WC predicts that α-germanium(II) telluride (at 6 GPa) has a computed bandgap energy of 0.2 eV. Experimentally, GeTe (R3m) at ambient pressure has an optical gap of 0.5 eV.
MACE-MPA-0 (machine-learned potential) gives gallium(III) antimonide (+3% uniaxial strain along [001], other dimensions held) an E$_{strain}$ of 5.718 meV atom⁻¹ and a stress along the uniaxial loading direction (positive for tension) of 2.036 GPa.
LDA gives trigonal Pb$_{6}$S$_{5}$Se [P$\bar{3}$m1, no. 164] a B$_{0}$ of 64 GPa.
PBE+D3(BJ) gives NbMo3S3Se2Te3 [Pm] (+0.75% uniaxial strain along [100]) an E$_{strain}$ of 0.338 meV atom⁻¹ and a stress along the uniaxial loading direction (positive for tension) of 0.956 GPa.